First-principles data

Compound & Case & Theory & Remark & D(0 K) [eV] \\
\hline
gas-phase dissociation C2HF3⁺ → CF2=CH + F⁺ & parent molecule: trifluoroethylene & ωB97M-V//ωB97X-D3(BJ) & not checked against measurements & 12.79 \\